Computed values

formula, system, method, vacuum level with the adsorbate relative to that of the adsorbate-free surface [eV]
α-cristobalite SiO2(101) with 4.9 single silanols per nm², "intact adsorbed AlF3, coverage 0.61 per nm²", r2SCAN on r2SCAN+rVV10 geometries, 0.50